Simulation summary

ordered In0.25Al0.75Sb [#25] (uniaxial strain ∥ [100]: -1.6%) was studied in PBEsol (remark: doubtful), where its static dielectric constant equals 15.